Simulation summary

A Sn substitutional on In (site 2 of 2) in In3 La9 N2 in P-3m1, No. 164 (on 1 of 6 sublattice sites) was studied in r²SCAN+rVV10+SOC (remark: doubtful: it includes the strain energy of another functional's geometry), where its substitution energy equals -0.64 eV. Within r2SCAN, a N substitutional on O (next to 1 Mg and 3 Sn) in Mg1 O2 Sn1 in Ama2, No. 40 (on 1 of 16 sublattice sites) is found to have a substitution energy of 4.44 eV. A Pt substitutional on Ag in Ag1 Cu1 Sr6 in P-31c, No. 163 (on 1 of 4 sublattice sites) was studied in PBEsol, where its substitution energy equals -1.63 eV. An Ag substitutional on Pd in Cu4 Pd1 Ta1 in F-43m, No. 216 (on 1 of 4 sublattice sites) was studied in PET-OMAD-S (machine-learned potential), where its substitution energy equals 1.08 eV. Within PBEsol, a Ca substitutional on Zr in tetragonal zirconium(IV) oxide (on 1 of 16 sublattice sites) is found to have a substitution energy of 6.47 eV. A Tl substitutional on In in In1 Rh3 in I4/mmm, No. 139 (on 1 of 8 sublattice sites) was studied in PET-OMAD-S (machine-learned potential), where its substitution energy equals 1.16 eV. A Mn substitutional on Ti in N1 Ti3 Zn3 in Fd-3m, No. 227 (on 1 of 12 sublattice sites) was studied in HSE06 (remark: doubtful), where its substitution energy equals 1.24 eV. A Pt substitutional on Pd (next to 8 Au and 4 Pd) in Au4 Bi1 Pd3 in I4/mmm, No. 139 (on 1 of 15 sublattice sites) was studied in PBEsol, where its substitution energy equals 0.34 eV. An Al substitutional on Zn in ordered Hg0.5Zn0.5Se in P-4m2, No. 115 (on 1 of 8 sublattice sites) was studied in BEEF-vdW, where its substitution energy equals -0.04 eV. Within r2SCAN, Ge substituting for In in YSc3In2N6 in P-3m1 (1 in 8) is found to have a substitution energy of 1.67 eV. Bi substituting for Sb in Zr3Ti3GaSb2 in P-62m (1 in 6) was studied in MS0 (remark: doubtful: it includes the strain energy of another functional's geometry), where its substitution energy equals 0.92 eV. Within HSE06, a Mo substitutional on Ti in C6 Ti2 V3 Zr1 in C2/m, No. 12 (on 1 of 4 sublattice sites) (remark: doubtful: it includes the strain energy of another functional's geometry) is found to have a substitution energy of 2.15 eV.